Simulation summary

* B2 RhAl (space group Pm-3m), -0.75% biaxial strain in the (001) plane: DFT (LDA) density of states N(E) averaged over approximately E_F ± 0.2 eV 0.315 states/eV per atom, mean carrier speed at the Fermi energy 5.217 10⁵ m/s